Computed values

According to PBEsol on HSE06 bands+SOC, wurtzite ZnS ((0001) plane strained biaxially by +2%) has an isotropically averaged electron mobility μ$_e$ at room temperature of 419.4 cm²/(V s), an electron mobility (strain-plane average, 300 K) of 422.1 cm²/(V s), a μ$_e$ at room temperature (⊥ strained plane) of 414.0 cm²/(V s), a one-third of the trace of the hole mobility tensor at room temperature of 53.53 cm²/(V s), a hole mobility at room temperature averaged over directions in the strained plane of 34.61 cm²/(V s) and a hole drift mobility perpendicular to the plane of strain (T = 300 K) of 91.36 cm²/(V s). In the lab, ZnS (phase not stated) shows an electron mobility of 140 cm²/(V s) (300 K, undoped). In the lab, unstrained ZnS (phase not stated) shows a hole mobility of 10 cm²/(V s) (300 K, high purity).